Compound	Case	Method	Remark	Result
amorphous HfO<sub>2</sub> surface with an OH density of 6.7 nm⁻²	inhibitor layer of butylsilane (bound by SiH3(nBu) + H* → SiC4H11* + H2), 1.19 nm² cell	rev-vdW-DF2//r2SCAN+rVV10	r2SCAN+rVV10 missed its lab check on layers' densities and losses; one patch of a glass that a learned potential made; this layer may not form	reaction energy per added molecule (from 0 to 0.8 per nm²) -1.43 eV
amorphous Al<sub>2</sub>O<sub>3</sub> with 7.2 OH per nm² plus the O-MoOF<sub>3</sub>* groups left by O-H* + MoOF<sub>4</sub> → O-MoOF<sub>3</sub>* + HF	H2 adsorbed, 1.11 nm² cell	optB88-vdW//r2SCAN+rVV10	not checked against measurements; one patch of a glass that a learned potential made; the slab has a lower form	molecular adsorption energy (negative if bound) -0.10 eV